Calculated properties

## ordered Al1.75In0.25NP (space group Cm), +3% biaxial strain in the (010) plane
DFT-LDA results
atomic volume: 16 Å^3/atom

## FeNbP (space group F-43m)
BLYP results
reciprocal of the direction-averaged inverse hole effective mass: 0.940 m₀
G_VRH: 91.59 GPa
VRH Young's modulus: 235.5 GPa
elastic stiffness coefficient c11: 304.7 GPa
elastic stiffness coefficient c12: 122.6 GPa

## alpha-HGaO2 (space group Pnma), +1.5% uniaxial strain along [010]
GGA-PBEsol results
longest H–X distance (X = first-shell neighbor): 1.041 Å
mean transverse strain ε_trans: -0.369 %

## ordered Hf0.25Ti0.25Zr0.5S2 (space group C222), -1.5% biaxial strain in the (100) plane
GGA-PBE results
ΔE vs. the undeformed cell: 2.441 meV per atom
mean biaxial stress (tension positive): -1.054 GPa

## AlCuI4, two-dimensional (2D) nanosheet, -0.5% biaxial strain in its plane
GGA-PBE results
ΔE vs. the undeformed cell: 0.332 meV per atom
mean in-plane 2D stress (positive = tensile): -0.216 N/m

## ordered Cd0.25Zn0.75S (space group P3m1)
GGA-PBEsol results
atomic volume: 21 Å^3/atom

## alpha-quartz silicon(IV) oxide (space group P3_221), -1.2% uniaxial strain along [0001]
GGA-PBEsol results
unit-cell edge length a: 4.967 Å
unit cell dimension c: 5.387 Å
ρ_calc: 2.600 g/cc
mean NN distance: 1.620 Å
shortest Si nearest-neighbour distance: 1.620 Å
longest Si–X distance (X = first-shell neighbor): 1.624 Å
expt.: SiO2 (low quartz, P3121): a = 4.914, c = 5.406 Å (298 K, synthetic, containing Li and Al in solid solution); unstrained SiO2 (β-quartz (low-temperature form, trigonal), P3121): density = 2.65 g/cm³ (293 K)

## CoNi2PdSi8 (space group Cm), -0.8% biaxial strain in the (001) plane
MACE-MPA-0 (machine-learned potential) results
ΔE vs. the undeformed cell: 0.916 meV per atom
mean biaxial stress (tension positive): -1.296 GPa

## CdCl6Ti, two-dimensional (2D) nanosheet
HSE06 hybrid DFT results
electron affinity: 5.4 eV

## PdPtS2Se2 (space group P2_1), +1.5% uniaxial strain along [100]
rev-vdW-DF2 results
longest Pd–X distance (X = first-shell neighbor): 2.485 Å
mean transverse strain ε_trans: -0.628 %

## Co2Cu2NiRu3 (space group C222)
GGA-PBEsol results
net magnetic moment μ: 0.3 μ_B/atom

## CuTi (space group P3m1)
MACE-MPA-0 (machine-learned potential) results
elastic stiffness coefficient c11: 89.93 GPa
elastic stiffness coefficient c12: 125.6 GPa
elastic stiffness coefficient c13: 88.18 GPa
elastic stiffness coefficient c33: 192.9 GPa
elastic stiffness coefficient c44: 25.63 GPa